Within r2SCAN+rVV10, BaAgBiSe3 in P21/m, no. 11 is found to have an electron band mass of 0.33 m_0.
Within r2SCAN+rVV10, Y2GeTe4 in C2/m, no. 12 is found to have an electron band mass of 0.38 m_0.
Within r²SCAN, BiCuS2 in Pm, no. 6 is found to have an electron band mass of 0.46 m_0.
BaMnSe2 in P21/c was studied in r2SCAN+rVV10, where its electron band mass equals 5.40 m_0.